DFT results

Crystal, System, Method, Remark, ΔE_sol for host + HF + NH3 → N-doped host + H2O [eV per N], E_vac offset change vs. undoped film (dopant-side face − far face) [eV]
"slab model of the monoclinic HfO2 (001) surface (P21/c, free-standing, 6 cation layers)", "2×1 cell, bare, doped with 1 N for O and 1 F for O per 53 Å² cell, dopants in the outermost cation layer", r2SCAN on r2SCAN+rVV10 geometries, not checked against measurements, 1.074, -0.52